[r2SCAN+rVV10] bare Ru(0001), band of the antisymmetric deformation of CH3 bonded to N (mixed with the umbrella of CH3 bonded to N; the higher in wavenumber of 2 such; 2 modes per cell) at the reacting site after the step SiMe3* → SiMe2* + Me* (earlier: SiMe3(NMe2) dissociates at its bond to NMe2), 1.0 nm² cell (remark: not checked against measurements; the product may have lower forms): IR band intensity per simulation cell (electric field along the surface normal) = 4.5 km/mol
[r2SCAN on r2SCAN+rVV10 geometries] amorphous Si3N4 with 4.3 NH2 and 4.3 NH per nm², C atom (in a molecule with no bond to the surface; bonded to H and 2 C; one of 5 alike) of intact adsorbed aniline, coverage 0.86 per nm² (remark: one small patch, and a learned potential made the glass; the surface is metastable, as it has a lower form): initial-state Bader charge of C (no core hole) = -0.13 e, net Bader charge of the core-ionized carbon atom, core-hole charge included = -1.27 e, core-hole-induced increase in the adsorbate's Bader electron count (overestimates CT) = 0.09, spread of initial-state C 1s binding-energy shifts over like sites (maximum minus minimum) = 0.28 eV
[r2SCAN+rVV10 on rescaled rev-vdW-DF2 geometries] layer of O adatoms on Pd(111), O coverage of 5.0 atoms/nm² (remark: the same calculation in rev-vdW-DF2 missed its lab check on pure metals): average O adsorption energy referenced to gaseous H₂O less H₂, negative if exothermic = 1.00 eV
[rev-vdW-DF2] reaction SiH₄* + Cl* -> SiH₃* + HCl* on silicon-terminated NiSi₂(111) precovered with 9.5 Cl/nm², slab cell with a surface area of 1.15 nm² (remark: not checked against measurements; the surface itself rearranges; the layer rearranges into a higher form than its reference, and a lower one may exist): energy of reaction with all species adsorbed separately = 0.63 eV
[optB88-vdW//rev-vdW-DF2] fluorine loss from adsorbed SiF₂I₂ (SiF₂I₂* → SiFI₂* + F*) on the Si/Ti-terminated C54-TiSi₂(131) slab with bulk axes a < b < c (remark: the same calculation in rev-vdW-DF2 missed its lab check; it probably has a faster way to split; only an estimate, as no saddle converged; a reactant or product has no intact minimum): ETS − E(gas-phase reactant) = -1.40 eV
[LAK on r2SCAN geometries] a-In-Ga-O (cation ratio In:Ga = 1:1), Ga atom (bonded to 4 O; 3.19 Å from the defect) at an O vacancy with one H 2.5 Å away (charge -1; as H on metal; the missing O was bonded to 3 In; the metals nearest to the vacant site are In at 1.6 Å, In at 1.9 Å, In at 2.2 Å, Ga at 3.2 Å and In at 3.5 Å) (remark: such values missed their lab check; a learned potential made the glass; metals trap two of the electrons, and in HSE06 such forms are almost never as stable as charge +1): C_Q(⁷¹Ga) = 19.3 MHz
[PBE0-D3(BJ)//ωB97X-D3(BJ)] gas-phase insertion TaH3Cp2 + SiHCl → TaH2(SiH2Cl)Cp2 (remark: the same calculation in ωB97M-V missed its lab check on activation energies): activation enthalpy ΔH‡ at 298 K for the singlet pathway from isolated reactants = -105.6 kJ mol⁻¹
[LAK on r2SCAN geometries] cubic BN (F-43m) with Mg on 6.25% of the B sites (5.3×10²¹ cm⁻³), periodic array of neutral dopants, at the undoped r2SCAN lattice, no spin-orbit coupling (remark: the same calculation in HSE06 missed its lab check): calculated bandgap shift upon doping, measured between the host-like band edges = -0.308 eV